* Sb3Ga3P2As4 (space group Cm): PET-OMat-S (machine-learned potential) volume 25.0 Å³ per atom
* orthorhombic Pb3ZrTi2O9 (space group Pmm2, #25), +0.5% (001) biaxial strain: DFT (PBEsol) lattice constant a 3.977 Å, lattice constant b 11.83 Å, lattice constant c 4.251 Å, density 7.910 g/cm³, mean distance to the nearest neighbour 2.020 Å, shortest distance from Ti to its first shell of neighbours 1.757 Å
* B1 BaSe, under 1 GPa pressure: DFT-LDA theoretical smallest direct gap 1.925 eV; vs experimental value: BaSe (NaCl structure, Fm-3m) at ambient pressure: smallest direct gap = 3.66 eV (2 K, at X)
* rhombohedral Fe5Ni (space group R-3m, #166), -0.8% (11-20) biaxial strain: DFT (PBE) lattice constant c 18.83 Å, density 6.815 g/cm³, mean distance to the nearest neighbour 2.360 Å, shortest distance from Ni to its first shell of neighbours 2.370 Å, longest distance from Ni to its first shell of neighbours 2.385 Å, strain normal to the (11-20) plane 1.196 %